Computed values

According to r2SCAN meta-GGA, InLi2Ni (F-43m, cubic) has a net magnetic moment of 0.00 μB per atom. According to r2SCAN meta-GGA, B2CoIr (Pmc21, orthorhombic) has a formation energy of -0.17 eV per atom.